Simulation summary

| crystal | case | functional | remark | result |
|---|---|---|---|---|
| hydroxylated m-ZrO2(-111) slab with 4.5 bridge-bonded OH per nm² of surface | surface Zr atom (bonded to 6 O, and to N of the adsorbate; 1.2 Å below the adsorbate-free surface's top heavy atom) beside the adsorbed product of the step O-H* + SiH(NMe2)3 → O-SiH(NMe2)2* + HNMe2, θ = 0.75 nm⁻² | r2SCAN ΔSCF on r2SCAN+rVV10 geometries | its lab check passed, but had no case like this; the product may have lower forms; less sure for a transition metal in a compound | Zr 3d5/2 binding energy shift relative to the substrate peak 0.26 eV; initial-state contribution to the Zr 3d5/2 core-level shift relative to the substrate peak 0.31 eV; final-state contribution to the Zr 3d5/2 core-level shift relative to the substrate peak -0.05 eV |
| a-Zr2Al2O7 | one Kr atom, diffusion bottleneck in a single cell, its center 0.98 Å from the closest atom of the guest-free glass, closest contact d(Kr–O) = 2.47 Å | transition-state theory on r2SCAN+rVV10 | not checked against measurements; a learned potential made the glass; bonds of the glass change; what the saddle joins is unconfirmed; the barrier is only a lower bound for its path; a lower path may be missing; uncertain by an order of magnitude or more; a real film may be far more permeable | decadic logarithm of the gas permeability coefficient in mol·m⁻¹·s⁻¹·Pa⁻¹ for that cell at infinite dilution and 25 °C -116.2; decadic logarithm of the gas permeability coefficient in mol·m⁻¹·s⁻¹·Pa⁻¹ for that cell at infinite dilution and 200 °C -78.6; decadic logarithm of the gas permeability coefficient in mol·m⁻¹·s⁻¹·Pa⁻¹ for that cell at infinite dilution and 400 °C -59.6 |